Computed values

r2SCAN ΔSCF on r2SCAN+rVV10 geometries predicts that a surface Hf atom (bonded to 6 O, and to As of the adsorbate; 1.1 Å below the adsorbate-free surface's top heavy atom) beside intact adsorbed AsH3 on bare monoclinic-phase HfO2 (-111) substrate (θ = 0.76 nm⁻²) (remark: its lab check passed, but had no case like this; its calibration, in a metal, may not carry over; less sure for a transition metal in a compound) has a BE(Hf 4f7/2) relative to E_vac of the surface prior to adsorption (single-line experimental calibration) of 21.76 eV.